DFT results

Q: What does r²SCAN+rVV10 give for ZB Al0.75Sc0.25N containing 2.08% magnesium and 2.08% zirconium (cation basis) (stress-free, Al34Sc12ZrMgN48 SQS supercell, one configuration)?
A: The effective coordination number of zirconium is 4.0, the mean bond length of zirconium atoms is 2.060 Å, the effective coordination number of nitrogen is 3.8 and the mean bond length of nitrogen atoms is 1.941 Å.